r2SCAN+U predicts that ZnNiFe4O8 in #160 has an elastic shear modulus of 74.5 GPa, an elastic modulus of 198 GPa, a Poisson's coefficient ν of 0.33, a density ρ of 5.32 g/cm3, an incompressibility K of 190 GPa and a Ranganathan–Ostoja-Starzewski anisotropy index of 0.30. Experiment gives Zn0.5Ni0.5Fe2O4 (alloy, spinel, Fd-3m) a density of 5.35 g/cm³ (ceramic, 298 K, X-ray density, X-ray diffraction).
HSE06 gives TlP4N7 in #31 a calculated minimum direct band gap of 4.75 eV, a calculated band gap in the presence of spin-orbit coupling of 4.54 eV and a calculated smallest direct gap including spin–orbit coupling (SOC) of 4.62 eV.
r²SCAN gives La2SnO2 in #139 an intensity reflection coefficient at 450 nm of 29 %, an intensity reflection coefficient at 550 nm of 12 %, an intensity reflection coefficient at 633 nm of 36 % and an intensity reflection coefficient at 650 nm of 47 %.
r2SCAN+rVV10 predicts that Ag2GeTeS2 in Imm2 has a formation energy from the elements of -0.20 eV/atom.